Simulation summary

At the transition-state theory with Eckart tunneling on PBE0-D3(BJ)//ωB97X-D3(BJ) level, the gas-phase reaction Si(CH3)3(N(CH3)2) + SiH(OSiH3)3 → SiH(CH3)3 + Si(OSiH3)3(N(CH3)2) (second reactant: a molecular model of a hydride; surface modeled: silica) (remark: not checked against measurements) shows a log10 of the rate constant in cm³ molecule⁻¹ s⁻¹ (100 °C, high-pressure limit) of -31.0, a log10 of the rate constant in cm³ molecule⁻¹ s⁻¹ (200 °C, high-pressure limit) of -28.1, a log10 of the rate constant in cm³ molecule⁻¹ s⁻¹ (300 °C, high-pressure limit) of -26.2 and a log10 of the rate constant in cm³ molecule⁻¹ s⁻¹ (400 °C, high-pressure limit) of -24.9.
At the r2SCAN+rVV10 with PBEsol's Born charges and ε∞ level, perovskite-type LaAlO3 (film orientation: (111), biaxial strain: 0%, SG: C2/c, axes: pseudocubic a ≤ b ≤ c, T: 0 K, single domain, constant strain) (remark: not checked against measurements; its symmetry isn't settled) shows a permittivity between fields of ±1 MV/cm (normal to the film) of 25.6, a polarization induced by 1 MV/cm (normal to the film) of 2.18 μC/cm² and an energy density stored at 1 MV/cm (normal to the film) of 1.09 J/cm³.